Simulation summary

In5P4As [#119]
functional: GGA-PBE
average volume per atom: 27 Å³ per atom